First-principles data

Task: estimate the DFT-PBEsol result for Ag2NiGeS4 (I-4, No. 82).
Answer: computed electronic band gap 0.00 eV

Task: estimate the PBEsol+SOC result for LiRbKSb (F-43m) (remark: doubtful: the gap is so narrow that the bands may be crossed or inverted).
Answer: computed minimum direct energy gap 0.364 eV